Computed values

1. K2Ce2MnSe6 [C2/m]: r²SCAN+rVV10 formation energy -1.58 eV per atom
2. CoAl2S4 [Fd-3m]: HSE06 theoretical band gap 2.37 eV
3. CsKO [R3m]: r²SCAN+rVV10 distance to the next valence band 0.09 eV
4. LiIn5Cl6 [C2/m]: r²SCAN+rVV10 shifted to the HSE06 gap refractive index at 589 nm (perpendicular to the bc plane) 2.54, refractive index at 589 nm (along c) 2.92, refractive index at 589 nm (along b) 3.95
5. BaAg2GaAl [Imm2]: r2SCAN resistivity times mean free path along worst axis 22.7 ×10⁻¹⁶ Ω m²
6. PdV4Te8 [R-3m]: r²SCAN+rVV10 site moments (Pd) -0.40 μB
7. CsKTl2Cl8 [I-4]: r²SCAN+rVV10 formation energy -1.43 eV per atom
8. Li6U2ZrN6 [P-31m]: r2SCAN formation energy -1.16 eV per atom